Calculated properties

Formula	Space group	Case	Functional	Electronic density of states near the Fermi level (within about 0.2 eV) [states/eV per atom]
In2ZnPd3	P4/mmm, #123	-	r²SCAN+SOC	0.337
LaBa3O4(1 1 0) surface	Pmn2_1, #31	11.5 Å film	DFT-LDA	0.380